Calculated properties

WC predicts that Ta₂Nb₂Au [C2/m] (remark: doubtful: it includes the strain energy of another functional's geometry) has an enthalpy of mixing ΔH_mix from the I4/m end members Ta₄Au and Nb₄Au of -0.398 meV atom⁻¹.